S2V, sheet, uniaxial strain of +1.5% parallel to the shortest primitive vector by DFT (PBEsol) -> workfunction 6.00 eV
MnCoPd (I4mm) by r2SCAN meta-GGA -> density of states within about 0.4 eV of the Fermi energy 0.801 states/eV per atom, max. atomic spin moment m_s 3.465 μ_B
monoclinic ordered Sn0.5Si0.5O2 (Pc, no. 7), uniaxial [010] strain of +3%, laterally clamped by DFT (PBEsol) -> CBM effective mass 0.59 m₀
AgAlCr4S8 (F-43m) by MACE-MPA-0 (machine-learned potential) -> cell volume per atom 18.6 A^3/atom